First-principles data

According to harmonic transition-state theory on optB88-vdW//rev-vdW-DF2, CH3NH(ads) → CH3(ads) + NH(ads) on RhSi(011) with Si termination, MnP structure type, axes b < a < c (remark: the same calculation in rev-vdW-DF2 missed its lab check on barriers) has a log₁₀ of the forward rate constant k_f (s⁻¹) at 200 °C of -16.1, a log₁₀ of the forward rate constant k_f (s⁻¹) at 300 °C of -11.1, a log₁₀ of the forward rate constant k_f (s⁻¹) at 400 °C of -7.6 and a log10 of the reverse rate constant in s⁻¹ at 300 °C, per site at unit coverages of -7.3.

At the r2SCAN+rVV10 level, the reaction OH(surface) + HF(g) → F(surface) + H2O(g) on AlN(10-10), with one OH on each top Al and one H on each top N, after replacing 6.5 OH per nm² by F (0.93 nm² cell) (remark: not checked against measurements; the starting surface has a lower form) shows a ΔE_r averaged over coverage from 0 to this value of -0.46 eV and a mean energy of reaction for raising the coverage from 4.3 per nm² to this value of -0.47 eV.

According to transition-state theory on r2SCAN+rVV10, the reaction C2H5S* → C2H4 + S* + H* at a full inhibitor layer of ethanethiol (bound by EtSH + OH* → C2H5S* + H2O; 3.3 per nm²) on a-HfO2 (6.7 OH/nm²) (surface cell area 1.19 nm²) (remark: this method missed its lab check on layers' densities and losses; one patch of a glass that a learned potential made; the reference surface relaxed to a lower form; with estimated vibrations) has a log₁₀ of the net reaction rate per surface site (s⁻¹) at 150 °C, side reactions ignored of -10.4, a log₁₀ of the net reaction rate per surface site (s⁻¹) at 250 °C, side reactions ignored of -6.0, a log₁₀ of the net reaction rate per surface site (s⁻¹) at 350 °C, side reactions ignored of -3.1 and a log₁₀ of the net reaction rate per surface site (s⁻¹) at 450 °C, side reactions ignored of -0.9.

At the DD-PBE0 level, N-doped amorphous Ga-Zn-O (one N_O, Ga:Zn = 1:5) (remark: a learned potential made the glass; not checked against measurements, and a related check on crystals missed) shows a SD over sites of the energy of incorporation from ½N2 into an existing oxygen vacancy (charge 0 before, -1 after, Fermi level at the conduction band edge) of 0.49 eV and a SD over sites of the energy of incorporation from ½N2 into an existing oxygen vacancy (charge +2 before, -1 after, Fermi level at the conduction band edge) of 0.87 eV.

According to r2SCAN ΔSCF on r2SCAN+rVV10 geometries, a surface Ti atom (bonded to 8 Si, and to O of the adsorbate; level with the adsorbate-free surface's top heavy atom) beside intact adsorbed EtOH on pristine (001) facet of C54-type TiSi2 (adsorbed at a surface density of 0.64 × 10¹⁴ per cm²) (remark: its lab check passed, but had no case like this; the thin slab distorts; the surface is metastable, as it has a lower form; its calibration, in a metal, may not carry over) has a Ti 2p3/2 BE (vs. E_F, one-point calibration to experiment) of 454.07 eV.

According to rev-vdW-DF2, Cu_6 on bare Si(100)-p(2×2) with tilted (buckled) dimers (lowest-energy structure found, unreacted with the surface) (remark: the same calculation in r2SCAN+rVV10 missed its lab check; an atom lies within the surface; rests on an intact structure that is metastable against reacting with the surface) has an energy to remove one atom from the cluster as an isolated adatom of 0.79 eV.

At the transition-state theory on optB88-vdW//r2SCAN+rVV10 level, the reaction [C2H3O2]* + HfCp(OMe)3 → OMe* + [C2H3O2]Hf(C5H5)(OMe)2 (HfCp(OMe)3 = (cyclopentadienyl)trimethoxohafnium) at a full inhibitor layer of acetic acid (bound by AcOH + NH2* → C2H3O2* + NH3; 4.3 per nm²), less one molecule per cell, on NH2/NH-terminated amorphous Si3N4 (4.3 NH2/nm², 4.3 NH/nm²) (lateral cell area 1.16 nm², under 10 Pa of gas) (remark: not checked against measurements; its edge-sharing tetrahedra may be unusually reactive; one patch of a glass that a learned potential made; the slab has a lower form; with estimated vibrations) shows a log10 of the first-order rate constant for reaction of the adsorbed species, in s⁻¹, at 250 °C of -8.4.

According to ωB97M-V/SMD//B3LYP-D4, the transition state in the aqueous cleavage of the Si-C bond of Si(OH)3-CH=CH2 (a cluster model of a low-k film, as made or after a plasma) by water (3 further explicit waters, in pure water, direct path with no adduct; at this point: Si-O forms, Si-C breaks and 4 H transfers) has a Si-C WBO (bond to leaving group) of 0.43, an IAO-derived charge of the silicon center of 1.80 e, a partial charge on the leaving carbon from intrinsic atomic orbital analysis of -0.62 e and a WBI of the forming Si–O bond of 0.57.